Computed values

| compound | symmetry | system | functional | remark | result |
|---|---|---|---|---|---|
| the reaction CCHCC* → CCCC* + H* on Al/Ru-terminated RuAl(110) | - | - | rev-vdW-DF2 | this method missed its lab check | activation barrier relative to the adsorbed reactant 1.10 eV |
| a-InGaZnO (In:Ga:Zn = 2:3:1) | - | O atom (bonded to 1 In, 2 Ga and 1 Zn at 1.84 to 2.29 Å), pristine, quenched model 8 | r²SCAN | such values missed their lab check; a learned potential made the glass | ¹⁷O quadrupolar coupling constant C_Q 3.33 MHz; electric-field-gradient (EFG) asymmetry η 0.51 |
| hydroxylated wurtzite ZnO(10-10), with 3.0 terminal OH, 3.0 bridging OH and 3.0 H2O per nm² | - | etch step *Zn + *OH + HF(g) + H2O(g) → *Zn-F + H2O(g) + H2O(g) (HF turning OH into H2O, with H2O as the proton's relay), simulation box with 1.34 nm² in-plane area | RPBE//r2SCAN+rVV10 | not checked against measurements | coadsorption energy E_coads of both reactant molecules (negative = bound) -0.66 eV; E(separated products) − E(separated reactants) -0.39 eV; reaction energy ΔE_r (free reactants to adsorbed products, desorption excluded) -0.50 eV; desorption energy E_des of both gas-phase products 0.11 eV |
| aqueous-phase reaction SiF3-SiF3 + OH⁻ (Si–Si cleavage, Si cluster model) | - | associative attack at 1 molar etchant, with 3 more water molecules included explicitly | LC-ωPBE-D3(BJ)/SMD//B3LYP-D4 | this method missed its lab check | free energy of the pre-reaction complex with respect to the isolated reactants at 25 °C 39.4 kJ/mol; ΔG‡(TS1) vs. separated reactants (Si–O formation + H transfer, 25 °C) 46.2 kJ/mol; ΔG for forming the first intermediate, an adduct, from the separate reactants at 25 °C -111.5 kJ/mol; Gibbs free energy of TS2 (Si–Si bond cleavage) relative to the separated reactants at 25 °C -55.6 kJ/mol; G_rel of intermediate 2 after bond scission and attachment of a new group to the center (25 °C, reference: separated reactants) -61.9 kJ/mol; ΔG(INT3) vs. separated reactants (bond broken, new group on the center, 25 °C) -65.2 kJ/mol |
| HfSiO4 | I41/amd | Si on Hf's site next to Ti on Hf's site, charge +1, spin 1/2, about C1 symmetry, nucleus: O with 2 Si at 1.65 to 1.72 Å, 2.68 Å from the atom with the most spin | HSE06 | - | principal component of A(¹⁷O) with the smallest absolute value 1.22 MHz; ¹⁷O HFC principal value A_ii (second largest in magnitude) 1.29 MHz; ¹⁷O principal hyperfine coupling constant (largest in magnitude) -21.3 MHz; core spin-polarisation contribution to A_iso(¹⁷O) 5.97 MHz |
| OH-terminated amorphous Al2O3 (7.2 OH nm⁻²) | - | surface O atom (bonded to 3 Al, and to Mg of the adsorbate; 2.6 Å below the adsorbate-free surface's top heavy atom; one of 2 alike) beside adsorbed MgCp2 (with a ligand detached from its metal), surface coverage 0.90 nm⁻² | r2SCAN+rVV10 | one small patch, and a learned potential made the glass; the surface is metastable, as it has a lower form; partly dissociated, with a bond stretched by over 18%; a bond of the surface opens | shortest O–Al bond 1.78 Å; largest bond length d(O–Al) 2.02 Å; O(surface)-Mg(adsorbate) bond distance 2.27 Å |
| amorphous InGaO_x (In/Ga = 1/2) | - | In atom (bonded to 6 O; 3.62 Å from the defect) at an O vacancy with one H 2.7 Å away (charge -1; as H on metal; the missing O was bonded to 1 In and 2 Ga; the metals nearest to the vacant site are Ga at 0.8 Å, In at 2.3 Å, Ga at 2.8 Å, Ga at 3.2 Å and Ga at 3.5 Å) | HSE06 on r2SCAN geometries | such values missed their lab check, which had only other elements; a learned potential made the glass; metals trap two of the electrons, and in HSE06 such forms are almost never as stable as charge +1 | ¹¹⁵In quadrupolar coupling constant C_Q 150 MHz |
| Ta2AlC | #194 | substitutional Nb impurity at the Al site (NbAl) | r²SCAN | - | local magnetic moment on Nb 0 Bohr magnetons; Ω_rel 5.3 Å3; minimum Nb-Ta distance 2.88 Å; minimum Nb-Al distance 3.02 Å |
| hydroxylated m-HfO2(-111) with 2.3 terminal and 2.3 bridging OH groups per nm² | - | band of the symmetric Mo-F stretch of F bonded to Mo (one mode per cell) at the reacting site after the step O-H* + MoF6 → O-MoF5* + HF, computational cell 1.3 nm² in area | r2SCAN+rVV10 | such values missed their lab check in r2SCAN+rVV10; other bonds also changed, which the equation doesn't show; the product may have lower forms | ω_harm 701 cm-1; harmonic frequency with H replaced by D 703 cm-1 |
| amorphous InGaO_x (In/Ga = 1/5) | - | O atom (bonded to 1 In and 2 Ga; 2.38 Å from the defect) at an O vacancy holding one H (charge -1; as H on metal; the missing O was bonded to 3 Ga; nearest metals Ga at 1.6 Å, Ga at 1.8 Å, Ga at 2.5 Å, Ga at 3.4 Å and Ga at 3.6 Å) | r²SCAN | not checked against measurements; a learned potential made the glass; metals trap two of the electrons, and in HSE06 such forms are almost never as stable as charge +1; without the cell's charged background, about 0.2 eV higher per unit of positive charge; with the core hole its sign may differ | initial-state oxygen 1s core-electron binding energy minus its mean value in the film without defects -0.04 eV; O 1s binding energy shift in the initial-state approximation, relative to the same atom without the defect 0.01 eV |
| amorphous phase of InGaZnO4 (3 K/ps quench) | - | random atom, undefected | r2SCAN ΔSCF | not checked against measurements; a learned potential made the glass | average O 1s binding energy shift of the 5 O atoms coordinated by 2 In, 1 Ga and 1 Zn, with respect to the O average in the defect-free film -0.12 eV; mean O 1s binding-energy shift of the 3 sites coordinated by 2 In and 2 Zn, referenced to the mean for O in the defect-free film -0.41 eV; mean O 1s binding-energy shift of the 3 sites coordinated by 3 In and 1 Zn, referenced to the mean for O in the defect-free film -0.20 eV |
| a-InGaZnO (In:Ga:Zn = 3:1:2) | - | Zn atom (bonded to 4 O; 3.59 Å from the defect) at interstitial H (charge -1; as a hydroxyl; nearest metals Ga at 2.6 Å, In at 2.7 Å, In at 2.7 Å, Zn at 2.8 Å and Zn at 2.8 Å) | r²SCAN | not checked against measurements; a learned potential made the glass; metals trap two of the electrons, and in HSE06 such forms are almost never as stable as charge +1; includes a lasting rearrangement of the glass; without the cell's charged background, about 0.2 eV higher per unit of positive charge; with the core hole its sign may differ | initial-state zinc 1s core-electron binding energy minus its mean value in the film without defects -0.33 eV; Zn 1s binding energy shift in the initial-state approximation, relative to the same atom without the defect 0.02 eV |
| addition reaction WOCl4 + HCOOH → W(HCOO)(OH)Cl4 in the gas phase | - | - | transition-state theory with Eckart tunneling on CCSD(T)//ωB97X-D3(BJ) | not checked against measurements; may be far slower at low pressure; its basis overbinds saddles with such heavy atoms, so the barrier is probably too low | base-10 logarithm of the limiting high-pressure rate constant k_∞ in cm³ molecule⁻¹ s⁻¹ at 100 °C -23.4; base-10 logarithm of the limiting high-pressure rate constant k_∞ in cm³ molecule⁻¹ s⁻¹ at 200 °C -21.4; base-10 logarithm of the limiting high-pressure rate constant k_∞ in cm³ molecule⁻¹ s⁻¹ at 300 °C -20.1; base-10 logarithm of the limiting high-pressure rate constant k_∞ in cm³ molecule⁻¹ s⁻¹ at 400 °C -19.1 |
| beta-silicon nitride | - | substitutional Tc impurity at the Si site (TcSi), total spin moment of 3 μB in the -4 charge state and 2 μB in the -5 charge state | HSE06 | one charge is never the lowest (negative U); an unsure charge correction; such values missed their lab check | structural relaxation energy of the q = -4 state from the atomic positions of the q = -5 state 0.61 eV; dimensionless Huang–Rhys coupling constant S for the defect relaxing in charge state -4 from its charge -5 geometry 11; accepting-mode phonon energy ħΩ for charge state -4, along the -4/-5 configuration coordinate 41 meV; structural relaxation energy of the q = -5 state from the atomic positions of the q = -4 state 0.62 eV; dimensionless Huang–Rhys coupling constant S for the defect relaxing in charge state -5 from its charge -4 geometry 11; accepting-mode phonon energy ħΩ for charge state -5, along the -4/-5 configuration coordinate 43 meV |
| a single Sn adatom at an A step (with a square microfacet) of Hf(0001) | - | - | transition-state theory on r2SCAN+rVV10 with PBEsol's prefactor | this method missed its lab check on barriers; the slab's magnetism may be an artefact | single-path hop rate of a step-attached adatom along the step foot at 25 °C 5.4e+06 s⁻¹; single-path hop rate of a step-attached adatom along the step foot at 100 °C 7e+07 s⁻¹; single-path hop rate of a step-attached adatom along the step foot at 250 °C 1.3e+09 s⁻¹; single-path hop rate of a step-attached adatom along the step foot at 400 °C 6.7e+09 s⁻¹ |
| o-ZrO2 (Pca2_1) anion-codoped with N (3.12% of the anion sites) and F (3.12% of the anion sites) | - | stress-free conditions, Zr32O60N2F2 computational cell, concerted polarization reversal of the whole cell via the tetragonal state | r2SCAN+rVV10 | not checked against measurements | ferroelectric switching energy barrier 45.5 meV per formula unit; ΔE(reversed − initial), same dopant site occupancy 4.7 meV per formula unit; spontaneous polarization P_s (half the switched charge along c) 50.4 μC/cm² |